Calculated properties

(001) MoCrSi2 surface (#4), 9.4 Å thick layer; DFT (PBEsol); surface energy 2.5 J/m2
(001) Co3Ni2Si10 surface (#12), 8.1 Å thick layer; DFT (PBE); surface energy 1.9 J/m2
(11-20) MnCo surface (#187), 7.3 Å thick layer; DFT (PBEsol) (remark: doubtful); surface energy 3.3 J/m2
(110) Nb4TiN5 surface (#139), 8.8 Å thick layer; PET-MAD-S 1.6 (machine-learned potential); surface energy 1.1 J/m2
(110) Hf2MnCo surface (#123), 8.8 Å thick layer; DFT (PBEsol) (remark: doubtful); surface energy 2.5 J/m2
(100) AuCuSn2 surface (#58), 10.5 Å thick layer; MACE-MPA-0 (machine-learned potential); surface energy 0.7 J/m2
(11-20) BiInAsSb surface (#160), 4.1 Å thick layer; DFT (PBEsol); surface energy 0.3 J/m2
Zr3CN2 (P-3m1), (10-10) surface, 11.3 Å film; DFT (PBEsol); surface energy 3.0 J/m2
(11-20) AlBN2 surface (#156), 4.3 Å thick layer; DFT (r2SCAN) (remark: doubtful: it includes the strain energy of another functional's geometry); surface energy 1.6 J/m2
(10-10) alpha-quartz SiO2 surface (#152), 10.0 Å thick layer; DFT (PBEsol); surface energy 2.0 J/m2; vs experimental value: surface energy 1.03 J/m² (quartz, (10-10) face)
(11-20) InGaNAs surface (#156), 5.6 Å thick layer; DFT (PBE) (remark: doubtful: it includes the strain energy of another functional's geometry); surface energy 0.6 J/m2
(10-10) MoNbAs2 surface (#164), 5.8 Å thick layer; DFT (PBEsol); surface energy 1.5 J/m2
(11-20) Al2CO surface (#187), 8.6 Å thick layer; MACE-MPA-0+D3(BJ) (machine-learned potential); surface energy 1.6 J/m2
(001) MnSe surface (#225), 12.8 Å thick layer; MACE-MPA-0 (machine-learned potential); surface energy 0.2 J/m2
(010) K2CuAs surface (#63), 11.4 Å thick layer; PET-OMAD-S+D3(BJ) (machine-learned potential); surface energy 1.0 J/m2
(11-20) Ni2Cu surface (#164), 3.8 Å thick layer; PET-OMat-S (machine-learned potential); surface energy 2.2 J/m2
(100) LiAl3 surface (#139), 12.1 Å thick layer; DFT (PBE); surface energy 0.9 J/m2
(100) SrCu2Sb2 surface (#129), 4.5 Å thick layer; CHGNet 0.3.0 (machine-learned potential); surface energy 0.3 J/m2
(010) PbSiGe2 surface (#8), 10.5 Å thick layer; PET-OMAD-S (machine-learned potential); surface energy 0.8 J/m2
(10-10) PdNi2 surface (#164), 9.1 Å thick layer; EAM (force field); surface energy 1.7 J/m2
(110) AlAs surface, 6.1 Å thick layer; DFT (PBE); surface energy 0.8 J/m2
(100) ordered Hf0.5Ti0.5O2 surface (#12), 6.1 Å thick layer; r2SCAN+D3(BJ)-ATM (remark: doubtful: it includes the strain energy of another functional's geometry); surface energy 1.9 J/m2
fluorite-type CoSi2 (Fm-3m), (111) surface, 18.4 Å film; DFT (PBE) (remark: doubtful: it includes the strain energy of another functional's geometry); surface energy 1.6 J/m2
(101) W2B surface (#140), 9.1 Å thick layer; DFT (PBE); surface energy 3.3 J/m2
Pb3SSe2 (Immm), (100) surface, 4.3 Å film; MACE-MPA-0 (machine-learned potential); surface energy 0.2 J/m2
(110) CsRbFCl surface (#99), 12.6 Å thick layer; BLYP (remark: doubtful: it includes the strain energy of another functional's geometry); surface energy 0.0 J/m2
(110) TiNbCu2 surface (#99), 8.8 Å thick layer; WC (remark: doubtful: it includes the strain energy of another functional's geometry); surface energy 2.1 J/m2
Co4HfZrSi4 (C2/m), (010) surface, 7.5 Å film; DFT (PBE); surface energy 2.6 J/m2
(100) LaCo2Ge2 surface (#139), 6.0 Å thick layer; DFT (PBEsol); surface energy 1.7 J/m2
(001) WMo2Si6 surface (#21), 19.7 Å thick layer; DFT (PBE) (remark: doubtful: it includes the strain energy of another functional's geometry); surface energy 1.9 J/m2
(11-20) Si2CGe surface (#160), 8.3 Å thick layer; DFT (PBE) (remark: doubtful: it includes the strain energy of another functional's geometry); surface energy 0.4 J/m2
clinocervantite (SbO2), (110) surface, 7.9 Å thick layer; PBE+D3(BJ) (remark: doubtful: it includes the strain energy of another functional's geometry); surface energy 1.3 J/m2